Benchmark for Co3(AsO4)2·8H2O (C2/m)

Density: calculated: r2SCAN+U+rVV10 3.27 g/cm³ | experiment: 3.06 g/cm³ (erythrite, specific gravity)